{"compound": "Sc3SiN", "space_group": "Cmcm, No. 63", "system": "(011)-oriented surface", "method": "r2SCAN", "γ_surf [J m-2]": 1.47}
{"compound": "MnWO4", "space_group": "P2/c, No. 13", "method": "Boltzmann equation in r²SCAN+rVV10", "wave-like tunneling fraction of the lattice thermal conductivity at 300 K from r2SCAN with van der Waals corrections [%]": 4.63, "mode-averaged phonon linewidth normalized by frequency at 300 K in r2SCAN with van der Waals corrections [%]": 1.8}
{"compound": "ZrSnO4", "space_group": "Cmmm, No. 65", "system": "start: r²SCAN", "method": "GW (G0W0@r²SCAN)", "calculated band gap [eV]": 4.36}
{"compound": "Ga2Si2O7", "space_group": "P21/c", "method": "r2SCAN", "atomic volume [Å^3/atom]": 11.0}